Simulation summary

Crystal & Symmetry & Functional & Electronic permittivity with the gap widened to HSE06's & Static permittivity with the gap widened to HSE06's \\
\hline
2H delafossite silver aluminium oxide & - & PBEsol, with the gap widened to HSE06's & 5.1 & 9.7 \\
K2CuP & Cmcm & PBEsol, with the gap widened to HSE06's & 5.5 & 10.8 \\